{"compound": "Ga-Zn-O in the amorphous phase (Ga:Zn at. ratio 5:1)", "system": "Ga atom (neighbours O at 1.84, 1.85 and 1.86 Å; H at 1.58 Å; nearest metal Ga at 3.00 Å; 1.58 Å from the defect) at interstitial H (charge -1; as H on metal; nearest metals Ga at 1.6 Å, Zn at 1.9 Å, Ga at 3.0 Å, Ga at 3.2 Å and Ga at 3.2 Å)", "method": "r2SCAN", "remark": "such values missed their lab check; a learned potential made the glass; usually not the lowest form at this charge", "C_Q (e²qQ/h) of ⁷¹Ga [MHz]": -5.2, "asymmetry parameter η of the electric field gradient tensor": 0.88}
{"compound": "Ga-Zn-O in the amorphous phase (Ga:Zn at. ratio 2:1)", "system": "Ga atom (bonded to 4 O at 1.80 to 1.88 Å), defect-free, melt-quenched sample 5", "method": "r²SCAN with semicore states", "remark": "such values missed their lab check; a learned potential made the glass", "C_Q (e²qQ/h) of ⁷¹Ga [MHz]": -17.4}
{"compound": "amorphous InGaZnO_x (In/Ga/Zn molar ratio 2/3/1)", "system": "Ga atom (bonded to 4 O at 1.78 to 1.86 Å), defect-free, melt-quenched sample 8", "method": "LAK on r²SCAN geometries", "remark": "such values missed their lab check; a learned potential made the glass", "C_Q (e²qQ/h) of ⁷¹Ga [MHz]": 19.4}
{"compound": "In-Ga-O in the amorphous phase (In:Ga at. ratio 1:2)", "system": "Ga atom (bonded to 5 O at 1.91 to 2.13 Å), defect-free, melt-quenched sample 7", "method": "r²SCAN with semicore states", "remark": "such values missed their lab check; a learned potential made the glass; the sign means little, as η is near 1", "C_Q (e²qQ/h) of ⁷¹Ga [MHz]": 17.4}
{"compound": "amorphous In-Ga oxide (In:Ga = 1:5)", "system": "Ga atom (bonded to 4 O at 1.81 to 1.89 Å), defect-free, quenched sample 6", "method": "LAK on r²SCAN geometries", "remark": "such values missed their lab check; a learned potential made the glass", "C_Q (e²qQ/h) of ⁷¹Ga [MHz]": -15.7}